Simulation summary

an Zn monomer at an A step, the kind with square microfacets, on Zn(0001) was studied in r2SCAN+rVV10, where its energy at the step's foot relative to the terrace equals -0.899 eV.